SevenNet-0 (machine-learned potential) run on Y₃ScAl₄O₁₂ (#6) finished: formation energy per atom = -3.32 eV/atom
r2SCAN+rVV10 run on CaMnCl₆ (#5) finished: formation energy per atom = -1.79 eV/atom
PBEsol run on CaLa₂O₂ (#139) finished: formation energy per atom = -2.25 eV/atom
r2SCAN run on FeIrGa (#189) finished: formation energy per atom = -0.27 eV/atom
HSE06 run on SrCa₂Mg₃O₆ (#12) finished: formation energy per atom = -2.74 eV/atom
PBEsol run on RuPtNi2Al4 (P4mm) finished: formation energy per atom = -0.76 eV/atom
r2SCAN+D3(BJ)-ATM run on SnPt₂O₆ (#12) finished: formation energy per atom = -0.96 eV/atom
r2SCAN run on Pd3Te3Se (Cm) finished: formation energy per atom = -0.33 eV/atom